First-principles data

| Crystal | Symmetry | Case | Theory | Remark | Result | measured |
|---|---|---|---|---|---|---|
| KLiMgO2 | C2/m, #12 | - | DFT-PBEsol | doubtful | orientationally averaged effective hole mass (harmonic average) 2.694 m_e | - |
| In3GaAs2Bi2 | Pmm2 | on the lattice of In3GaAs2Sb2 | DFT-r2SCAN | - | mean nearest-neighbour (NN) spacing 2.622 angstrom; average distance from the Bi site to its 4 nearest neighbors 2.788 angstrom | - |
| ZrPtZn2 | F-43m, #216 | - | DFT-PBEsol | - | formation energy -0.61 eV atom⁻¹ | - |
| Ag2Al2S3O | Pc, #7 | - | DFT (LDA) | - | volume per atom 17.9 Å³ per atom | - |
| Ti4TaRh3 | P4/mmm, #123 | lattice parameters set to Ti4TaCu3 values | r2SCAN+rVV10 | - | electronic density of states near the Fermi level (within about 0.2 eV) 0.954 states/eV per atom | - |
| AgZn3InS5 | P1, #1 | 3 GPa | DFT-PBEsol | - | lowest optical phonon frequency at Γ (imaginary shown as negative) 42.47 cm-1 | - |
| silicon-III | - | 1.5 GPa | DFT-r2SCAN | - | unit-cell edge length a 6.609 angstrom; ρ 2.585 g/cc; mean nearest-neighbour (NN) spacing 2.313 angstrom; shortest Si–neighbor distance in the first coordination shell 2.313 angstrom; first-shell Si bond distance (max.) 2.379 angstrom; volumetric strain -1.548 % | Si (Si-III (gamma), cubic, Ia-3): density 2.559 g/cm³ (metastable, after pressure release); Si (dense form, cubic, Ia-3) at ambient pressure: a = 6.64 Å |
| Ti4InC2P | P-6m2, #187 | - | r2SCAN+SOC | - | electronic density of states near the Fermi level (within about 0.2 eV) 0.474 states/eV per atom | - |